DFT results

Q: What does r²SCAN+rVV10 give for the Ru/o-Hf0.5Zr0.5O2/Ru stack in short circuit ((111)-oriented Pca2_1 film, (0001)-oriented metal) (6 cation planes thick, ordered alloy, hcp Ru strained to fit the film, abrupt single-domain model, polarization counted from cubic fluorite, with W in place of the metal of the electrode's first plane at its top interface, polarized away from the top interface, at the interface that the polarization points toward) (remark: not checked against measurements)?
A: The interplanar distance from the film's interfacial cation layer to the nearest electrode plane is 2.78 angstrom, the corrugation of the electrode plane nearest the film is 0.16 angstrom, the Bader charge per unit area of the electrode half nearer the interface is -0.75 e/nm², the average Bader charge of the film's outermost O atoms is -1.27 e and the maximum vertical offset Δz of the film's O from its outermost cations (positive toward the electrode) is 0.78 angstrom.